{"compound": "CH₃ adsorbed on the (101̄5) face of ruthenium with an existing adlayer of 1.8 acac/nm²", "system": "1.69 nm² cell, acac: acetylacetonate", "method": "rev-vdW-DF2", "smallest bond length between C of the adsorbate and Ru of the surface [Å]": 2.16, "longest C–H bond in the adsorbed species [Å]": 1.14}